{"compound": "ZrOS", "space_group": "P4̄m2", "method": "DFT (PBEsol)", "calculated VBM–CBM gap [eV]": 1.35}
{"compound": "rock-salt LaP", "space_group": "Fm3̄m", "system": "+3.6% shear deformation between [110] and [001]", "method": "WC", "calculated VBM–CBM gap [eV]": 0.00}